Simulation summary

## monoclinic HfO2 [P21/c], In on Hf's site next to a vacancy of O, charge -2, spin 1/2, on the O site with 3 Hf at a mean 2.08 Å, about C1 symmetry, nucleus: Hf with 7 O at 2.04 to 2.26 Å, 5.8 Å from the atom with the most spin
r2SCAN on HSE06 geometries results
remark: hardly checked against measurements for such a metal; the orbital term is left out, and may be large; the isotropic part lacks core polarization
isotropic ¹⁷⁷Hf hyperfine coupling a: 8.70 MHz
axial ¹⁷⁷Hf hyperfine coupling b (A∥ = a + 2b): -0.36 MHz